Simulation summary

compound & symmetry & system & method & calculated lowest direct band-gap energy E_dir [eV] \\
\hline
WMoO6 & Pm & +1.5% biaxial strain in the (001) plane & PBE0@PBE & 4.885 \\
BiInSTe₂ & - & sheet & PBE0@PBE & 1.990 \\